Computed values

crystal & space group & functional & result & expt. \\
\hline
cubic Laves phase NbCr₂ & - & DFT (r2SCAN) & mean linear thermal expansion (1000 K) 6.3 ppm/K; mean linear thermal expansion (1300 K) 6.4 ppm/K & - \\
Cu₃SbSe₄ & I-42m & DFT (r2SCAN) & mean linear thermal expansion (100 K) 6.5 ppm/K; mean linear thermal expansion (200 K) 10.0 ppm/K; mean linear thermal expansion (300 K) 11.0 ppm/K; mean linear thermal expansion (400 K) 11.4 ppm/K; mean linear thermal expansion (500 K) 11.6 ppm/K; mean linear thermal expansion (700 K) 11.9 ppm/K & linear thermal expansion coefficient 12.4 10⁻⁶/K (300 K) \\
Co2Al5 & P63/mmc & DFT (r2SCAN) & mean linear thermal expansion (1000 K) 10.9 ppm/K; mean linear thermal expansion (1300 K) 11.0 ppm/K & - \\
r-BS & R-3m & r²SCAN+rVV10 & mean linear thermal expansion (1000 K) 8.3 ppm/K; mean linear thermal expansion (1300 K) 8.4 ppm/K & - \\